Computed values

We ran r2SCAN on SrAl2Ge2O8 [P-3] and found that its calculated width of the largest electronic gap close to E_F is 4.562 eV and its calculated gap between the highest occupied and lowest unoccupied levels is 4.562 eV.
We ran r2SCAN+rVV10 on HfSn4Se10 [C2/m] and found that its calculated width of the largest electronic gap close to E_F is 0.311 eV and its calculated gap between the highest occupied and lowest unoccupied levels is 0.311 eV.